We ran r2SCAN+U on Ca2ScWO6 in P2_1/c and found that its average spin moment ms per W site including the moments it induces is 1 Bohr magnetons.
When La6RuRh in R-3 is calculated with DFT (r2SCAN), the La 5d partial density of states at the Fermi level per eV per La atom is 0.95, the La 4f partial density of states at the Fermi level per eV per La atom is 0.086, the Ru 4d partial density of states at the Fermi level per eV per Ru atom is 0.22 and the Rh 4d partial density of states at the Fermi level per eV per Rh atom is 0.15.
We ran hybrid DFT (HSE06) on Nb2MoSe2S4 in Cm and found that its magnitude of the largest Nb magnetic moment within atomic spheres is 0.49 Bohr magnetons.
We ran DFT (r2SCAN) on Sc3Ru3AlGe2 in P-62m and found that its reflectivity at 450 nm is 47 %, its reflectivity at 550 nm is 49 %, its reflectivity at 633 nm is 53 % and its reflectivity at 650 nm is 54 %.
When AuF2 in I4/mcm is calculated with r2SCAN shifted to the HSE06 gap, the ordinary index no at 589 nm (E ⊥ c) is 2.90 and the refractive index for 589 nm light polarised parallel to the c-axis is 3.48.
When La2MgGe in P4/mmm is calculated with DFT (r2SCAN), the formation energy from the elements is -0.51 eV atom⁻¹.
When C7H18Br2N4OPdS in P-1 is calculated with r2SCAN+rVV10, the me* (5° from [001]) is 7.5 m_e and the me* (7° from [100]) is 8.9 m_e.
When Th4Cm3O14 in C2/m is calculated with DFT (r2SCAN), the distance to the convex hull is 21 meV atom⁻¹, the atomization energy per atom is 7.24 eV atom⁻¹, the mass density is 10.68 g/cm3, the net magnetisation is 0.00 μB per formula unit and the DFT+SOC formation energy is -3.695 eV atom⁻¹.
When AcTcPO in P4/nmm is calculated with DFT (r2SCAN), the first-neighbor distance r(Tc–P) is 2.35 Å and the first-neighbor distance r(Ac–O) is 2.46 Å.
When Y3Si2S8At in C2/c is calculated with DFT (r2SCAN), the avg. Bader charge (Y) is 2.06 e, the avg. Bader charge (Si) is 2.73 e, the avg. Bader charge (S) is -1.39 e and the avg. Bader charge (At) is -0.53 e.
We ran DFT (r2SCAN) on LiYAuGa in F-43m and found that its conduction-band effective mass is 0.54 m_e.
When Nb3Ni2 in I4/mmm is calculated with DFT (r2SCAN), the perceptual lightness L* is 81, the CIELAB red-green coordinate a* is -2, the b* (CIELAB color) is 1 and the C* (CIELAB color) is 2.